Calculated properties

tetragonal magnesium fluoride, S-on-F substitution (S_F), each chemical potential set to the energy per atom of the pure element by HSE06 (remark: a lower state may be missing; an unsure finite-size correction; not checked against measurements) => charge-state +5 formation energy (EF at the VB maximum) -2.04 eV
4H-SiC, manganese-on-carbon substitution, site 2a, first shell 4 × Si at 1.89 Å on average, in the dopant's best-case growth limit, with Mn at -0.66 eV and C at -0.46 eV versus their elemental reference phases by r²SCAN with HSE06 band edges (remark: an unsure finite-size correction; not checked against measurements) => charge-state +3 formation energy (EF at the VB maximum) 3.09 eV
2H-molybdenum diselenide, interstitial Al (Al_i), under the most favourable growth conditions for the dopant, Δμ_Al = -0.82 eV relative to the elemental phase by r²SCAN+rVV10 with HSE06 band edges + a hydrogenic model with r²SCAN's band mass (remark: a lower state may be missing; not checked against measurements) => charge-state 0 formation energy (EF at the VB maximum) 3.14 eV
wurtzite indium nitride (P63mc), C-on-In substitution (C_In), at chemical potentials of 0 eV (C) and 0 eV (In) with respect to the elemental reference phases by r²SCAN with HSE06 band edges + a hydrogenic model with r²SCAN's band mass (remark: an unsure finite-size correction; not checked against measurements) => charge-state 0 formation energy (EF at the VB maximum) 3.23 eV
MgZnO2 (Pmc21), Sc on Mg's site, an ordered alloy, in the growth that favours it most, with chemical potentials relative to the elements of -4.73 eV for Sc and -2.66 eV for Mg by r²SCAN with HSE06 band edges + a hydrogenic model with r²SCAN's band mass (remark: the host itself is unstable; the chemical potentials are unsure; not checked against measurements) => charge-state 0 formation energy (EF at the VB maximum) 1.14 eV
ordered Sc0.125Al0.875N (Cm), Ru-on-Sc substitution (Ru_Sc), ordered alloy, under the most favorable growth conditions for the defect, Δμ_Ru = 0 eV and Δμ_Sc = -3.33 eV relative to the elemental phases by r²SCAN with HSE06 band edges (remark: the host itself is unstable; the chemical potentials are unsure; not checked against measurements) => charge-state +2 formation energy (EF at the VB maximum) -1.29 eV, charge-state +1 formation energy (EF at the VB maximum) 0.06 eV, charge-state 0 formation energy (EF at the VB maximum) 3.28 eV, charge-state -1 formation energy (EF at the VB maximum) 7.17 eV, charge-state -2 formation energy (EF at the VB maximum) 11.57 eV, defect formation enthalpy with the Fermi energy at midgap 2.73 eV
ferroelectric lithium tantalate, Na-on-Ta substitution (Na_Ta), under the most favourable growth conditions for the dopant, Δμ_Na = -2.69 eV and Δμ_Ta = -8.51 eV relative to the elemental phases by r²SCAN with HSE06 band edges (remark: not checked against measurements) => charge-state +4 formation energy (EF at the VB maximum) 1.64 eV, charge-state +3 formation energy (EF at the VB maximum) 2.84 eV, charge-state +1 formation energy (EF at the VB maximum) 6.07 eV, charge-state 0 formation energy (EF at the VB maximum) 7.42 eV, charge-state -1 formation energy (EF at the VB maximum) 8.92 eV, charge-state -2 formation energy (EF at the VB maximum) 10.60 eV
β-molybdenum disilicide, interstitial Ta (Ta_i), under the most favourable growth conditions for the dopant, Δμ_Ta = -0.81 eV relative to the elemental phase by r²SCAN with HSE06 band edges (remark: an unsure finite-size correction; a lower state may be missing; the guest may have taken a host atom's site; not checked against measurements) => charge-state +1 formation energy (EF at the VB maximum) 9.03 eV, charge-state -1 formation energy (EF at the VB maximum) 9.64 eV, defect formation enthalpy with the Fermi energy at midgap 9.30 eV